Simulation summary

When Cu<sub>4</sub>PS (space group No. 123) is calculated with PBEsol, Reuss's bound at 300 K, the Reuss lower bound on the bulk modulus at T = 300 K from GGA-PBEsol is 110.6 GPa.